* CH3I/Al3Sc(111) with mixed Al/Sc termination: detailed balance with unit sticking on r²SCAN+rVV10//rev-vdW-DF2 (remark: the same calculation in rev-vdW-DF2 missed its lab check on binding energies) log10 k_des(200 °C) in s⁻¹ 7.3, log10 k_des(300 °C) in s⁻¹ 8.5, log10 k_des(400 °C) in s⁻¹ 9.4